DFT results

Formula & Space group & Functional & Calculated band-gap energy [eV] \\
\hline
LuKF4 & P4/mmm & DFT-HSE06 & 8.5 \\